* NbMo₂Si₆ (space group #21), -2% isotropic strain within the (001) plane: r2SCAN meta-GGA lowest zone-center optical phonon frequency (negative if imaginary) 183.7 cm⁻¹